DFT results

compound; symmetry; system; theory; remark; result; experiment
MnHg2S3; #119; +0.5% biaxial strain in the (100) plane; DFT (PBEsol); -; net spin moment 0.00 Bohr magnetons per atom; -
Fe3NiSi8; #47; -; MACE-MPA-0 (machine-learned potential); without LO-TO splitting; highest optical phonon frequency at Γ 327 cm⁻¹; -
AgInSTe; P1; -; PET-OMat-S (machine-learned potential); -; ΔE_f -0.35 eV per atom; -
PdNiGeSi; Pmc21; -1.2% uniaxial strain along [100]; DFT-LDA; -; "DOS within ~0.2 eV of E_F 0.251 states/eV per atom; E(ε) − E(0) 0.759 meV per atom; applied uniaxial stress (σ > 0 for tension) -1.377 GPa"; -
NbMoSe2Te2; #6; -; PBE+D3(BJ); -; DOS within ~0.4 eV of E_F 0.428 states/eV per atom; -
ordered Sn0.125Ge0.125Si0.75; #160; +3.6% biaxial strain in the (0001) plane; GFN1-xTB (tight binding); -; lowest ω_opt(Γ) (< 0 if imaginary) 71.94 cm⁻¹; -
WZr3Te8; #187; -; rVV10; -; ΔE_f -0.50 eV per atom; -
cubic KTaO3; -; -2.4% biaxial strain in the (001) plane; PET-OMat-S (machine-learned potential); -; "E(ε) − E(0) 23.24 meV per atom; mean in-plane stress (negative in compression) -12.63 GPa"; -
Pb2TiSnO6; #25; on the lattice of Pb2ZrSnO6; WC; -; calculated VBM–CBM gap 1.77 eV; -
HfVSe4; #164; -1% biaxial strain in the (0001) plane; PBE+D3(BJ); -; "DOS within ~0.4 eV of E_F 0.460 states/eV per atom; spin polarization around the Fermi energy 53.28 %; maximum local spin moment 1.186 μB; E(ε) − E(0) 1.665 meV per atom; mean in-plane stress (negative in compression) -1.267 GPa"; -
rutile SnO2; #136; -; DFT (PBEsol); without LO-TO splitting; highest optical phonon frequency at Γ 733 cm⁻¹; highest zone-centre phonon = 782 cm⁻¹ (rutile, single crystal, B2g)
ScZrRu3Ni3; #115; +1.6% uniaxial strain along [110], other dimensions held; PET-OMat-S (machine-learned potential); -; "E(ε) − E(0) 3.080 meV per atom; applied uniaxial stress (σ > 0 for tension) 4.239 GPa"; -
CaPbZr2O6; Pmm2; -; mBJ; -; calculated VBM–CBM gap 4.35 eV; -
BiScO3; #160; -; DFT (PBE); -; ΔE_f -2.32 eV per atom; -
K2TaVO6; #225; -; DFT (PBEsol); -; cell volume per atom 11.7 Å3/atom; -
SnSi3CGe3; Cm; +2% uniaxial strain along [100]; GFN1-xTB (tight binding); -; "E(ε) − E(0) 2.711 meV per atom; applied uniaxial stress (σ > 0 for tension) 2.140 GPa"; -
In4NPAs2; #6; +1.2% uniaxial strain along [010]; GFN1-xTB (tight binding); -; cell volume per atom 24.4 Å3/atom; -
CdSiSb2; P4/mmm; -; DFT (PBE); doubtful; mean carrier speed at the Fermi energy 9.496 10⁵ m/s; -
ordered Sn0.5Ge0.5O2; #164; -2% biaxial strain in the (0001) plane; r²SCAN+rVV10; -; calculated VBM–CBM gap 2.40 eV; -
Hg2InVAs4; #82; -; DFT (PBE); -; "mass density 6.564 g cm⁻³; mean nearest-neighbour (NN) spacing 2.495 Å; a 6.087 Å; length of lattice vector c 11.83 Å; mean distance between the mercury site and the 4 closest atoms 2.709 Å"; -
TaTiSi2; Pmmm; -; DFT (PBE); -; "DOS within ~0.2 eV of E_F 0.544 states/eV per atom; mean carrier speed at the Fermi energy 5.031 10⁵ m/s"; -
ordered Mg0.2Hg0.8S0.2Se0.8; #44; -; PET-MAD-S 1.6+D3(BJ) (machine-learned potential); -; bulk modulus K 50 GPa; -
Hf2ZrSe4Te2; #156; -1% biaxial strain in the (0001) plane; r²SCAN+D3(BJ); -; "a 3.777 Å; length of lattice vector c 19.29 Å; mass density 7.100 g cm⁻³; mean nearest-neighbour (NN) spacing 2.735 Å; minimum first-shell coordination distance d_min of Te 2.846 Å; distance from tellurium to the furthest atom in its first coordination sphere 2.848 Å"; -
TiMoSe2; #164; -; rSCAN; -; "DOS within ~0.2 eV of E_F 0.740 states/eV per atom; mean carrier speed at the Fermi energy 3.670 10⁵ m/s"; -